First-principles data

When a neutral Ge vacancy in ordered Ge0.5SiSn0.5C (space group No. 156) (relative to the pure elements, supercell of 24 atoms) is calculated with DFT-PBE, the formation energy E_f is 0.4 eV.
We ran r2SCAN+rVV10 on a neutral Ga vacancy (site 2 of 2) in Lu3GaO6 (space group R-3) (40-atom cell, from the pure elements) and found that its formation energy E_f is 10.0 eV.
We ran DFT (LDA) on neutral antisite Ga on the Al sublattice (site 2 of 3) in ordered MgGa0.5Al1.5O4 (space group No. 1) (relative to the pure elements, supercell of 28 atoms) (remark: doubtful: it includes the strain energy of another functional's geometry) and found that its formation energy E_f is 3.3 eV.
When a neutral Sc vacancy (site 1 of 3) in YSc3AlN5 (space group No. 8) (relative to the pure elements, supercell of 50 atoms) is calculated with DFT-PBEsol (remark: doubtful), the formation energy E_f is 9.1 eV.
When a neutral Ge vacancy (site 2 of 3) in ordered Ge0.375Si0.625 (space group No. 156) (supercell of 32 atoms, under silicon-rich conditions) is calculated with SevenNet-l3i5 (machine-learned potential), the formation energy E_f is 2.6 eV.
We ran DFT-PBE on neutral antisite Bi on the Tl sublattice in TlBiSe2 (space group No. 166) (relative to the pure elements, supercell of 28 atoms) (remark: doubtful: it includes the strain energy of another functional's geometry) and found that its formation energy E_f is 0.8 eV.
When neutral O in an interstitial position in Cu2Al3 (space group No. 164) (supercell of 30 atoms, under copper-rich conditions) is calculated with DFT-PBE, the formation energy E_f is -2.5 eV.
We ran DFT (LDA) on a neutral H vacancy in tetragonal NaBH4 (space group No. 137) (relative to the pure elements, supercell of 24 atoms) (remark: doubtful: it includes the strain energy of another functional's geometry) and found that its formation energy E_f is 2.3 eV.
We ran DFT-PBEsol on a neutral Ga vacancy in GaAl2BAs4 (space group No. 6) (relative to the pure elements, supercell of 32 atoms) (remark: doubtful: it includes the strain energy of another functional's geometry) and found that its formation energy E_f is 2.8 eV.
We ran DFT-r2SCAN on a neutral Ru vacancy in MgRuSn4 (space group No. 140) (relative to the pure elements, supercell of 24 atoms) and found that its formation energy E_f is 2.5 eV.
We ran DFT-PBEsol on a neutral Se vacancy (site 3 of 5) in Cd6Se5Te (space group No. 1) (relative to the pure elements, supercell of 24 atoms) and found that its formation energy E_f is 2.6 eV.
We ran PET-OMAD-S (machine-learned potential) on neutral antisite Te on the Se sublattice (site 1 of 3) in ordered NbSe1.5Te0.5 (space group No. 156) (in-plane strain: +1% biaxial, plane: (0001), cell size: 24 atoms, μi = μi(pure element)) (remark: doubtful: it includes the strain energy of another functional's geometry) and found that its formation energy E_f is 0.6 eV.
We ran DFT-PBEsol on a neutral S vacancy (site 2 of 2) in 4H-ZnS (32-atom supercell at +1.6% equibiaxial strain parallel to (0001), Zn-rich growth conditions) and found that its formation energy E_f is 2.2 eV.
When a neutral Li interstitial in Ga3AlAs4 (space group Pm) (32-atom cell, from the pure elements) is calculated with DFT-r2SCAN (remark: doubtful: it includes the strain energy of another functional's geometry), the formation energy E_f is 0.3 eV.
When a neutral S vacancy in NbMoSSe3 (space group No. 156) (relative to the pure elements, supercell of 24 atoms) is calculated with PET-MAD-S 1.6 (machine-learned potential) (remark: doubtful: it includes the strain energy of another functional's geometry), the formation energy E_f is 3.1 eV.
When neutral O in an interstitial position in cotunnite-type CaH2 (space group No. 62) (supercell of 48 atoms, under hydrogen-rich conditions) is calculated with DFT-PBE, the formation energy E_f is -3.6 eV.
We ran PBE+D3(BJ) on a neutral Si vacancy in SiSe2 (space group No. 72) (supercell of 36 atoms, under selenium-rich conditions) and found that its formation energy E_f is 2.4 eV.
We ran DFT-PBE on a neutral V vacancy in AlB2-type VB2 (space group P6/mmm) (24-atom cell, B-rich) and found that its formation energy E_f is 0.3 eV.
When neutral antisite Ti on the Ni sublattice in NiTi2 (space group No. 225) (supercell of 24 atoms, under nickel-rich conditions) is calculated with DFT-PBEsol, the formation energy E_f is 2.4 eV.
When the neutral Hf self-interstitial in HfPtBi (space group No. 107) (relative to the pure elements, supercell of 27 atoms) is calculated with DFT-PBEsol (remark: doubtful: it includes the strain energy of another functional's geometry), the formation energy E_f is 1.5 eV.
We ran DFT-PBE on a neutral Sb vacancy in ordered In0.5Al0.5As0.5Sb0.5 (space group No. 25) (relative to the pure elements, supercell of 32 atoms) (remark: doubtful) and found that its formation energy E_f is 2.2 eV.
We ran PET-OMat-S (machine-learned potential) on neutral antisite Nb on the Ta sublattice in TaNbN (space group No. 156) (relative to the pure elements, supercell of 27 atoms) and found that its formation energy E_f is 0.1 eV.
We ran r2SCAN+D3(BJ) on neutral antisite Te on the Se sublattice (site 3 of 3) in ordered MoS0.75Se0.75Te0.5 (space group No. 6) (relative to the pure elements, supercell of 24 atoms) and found that its formation energy E_f is 0.7 eV.
We ran RPBE on the neutral P self-interstitial in Li4BaP2 (space group No. 141) (relative to the pure elements, supercell of 28 atoms) (remark: doubtful: it includes the strain energy of another functional's geometry) and found that its formation energy E_f is 0.8 eV.